rev-vdW-DF2//r2SCAN+rVV10 predicts that the etch step (*O)3Si(OCH3) + HF(g) + HF(g) → (*O)2SiF(OCH3) + *OH + HF(g) (HF breaking the Si-O back bond, with a second HF as the proton's relay) on α-cristobalite SiO₂(101) with 4.9 × 10¹⁴ OCH₃ cm⁻² (cell area 1.63 nm²) (remark: r2SCAN+rVV10 missed its lab check on barriers; a better way to the gas may need less) has an overall barrier (largest rise from any state to a later one, desorption included) of 1.44 eV.